Calculated properties

r2SCAN+rVV10 predicts that the reaction Ga(CH3)3(g) → Ga(CH3)2* + CH3* (dissociative adsorption; Ga(CH3)2 goes to the Sb atom and CH3 to the In atom) at two bonded surface atoms (bare In and bare Sb) on clean InSb(110) surface (periodic surface cell, 1.80 nm²) has a Ga-Sb distance at the transition state (a bond that the reaction forms) of 2.66 Å, a C-In distance at the transition state (a bond that the reaction forms) of 2.26 Å, a Ga-C distance at the transition state (a bond that the reaction breaks) of 2.69 Å and a lower bound on the transition state's imaginary frequency of 46 cm-1.